First-principles data

When Al-site Fe (Fe_Al) in 2H-AlN (charge 0, spin 5/2, about C3v symmetry, nucleus: Al with 4 N at 1.89 to 1.90 Å, 4.97 Å from the atom with the most spin) is calculated with HSE06 (remark: the isotropic part lacks core polarization), the smallest-magnitude principal value of the ²⁷Al hyperfine tensor is 0.07 MHz, the principal ²⁷Al hyperfine coupling of second-largest magnitude is 0.07 MHz and the principal ²⁷Al hyperfine coupling of largest magnitude is 0.66 MHz.
We ran HSE06 on the Ge–Zr complex (Ge_Al–Zr_Al) in sapphire (Al2O3) (charge +1, spin 1/2, about C3 symmetry, nucleus: Al with 6 O at 1.83 to 1.98 Å, 3.41 Å from the atom with the most spin, mean of 3 alike) (remark: this charge is never the stable one; the isotropic part lacks core polarization) and found that its smallest-magnitude principal value of the ²⁷Al hyperfine tensor is 3.54 MHz, its principal ²⁷Al hyperfine coupling of second-largest magnitude is 3.69 MHz and its principal ²⁷Al hyperfine coupling of largest magnitude is 5.47 MHz.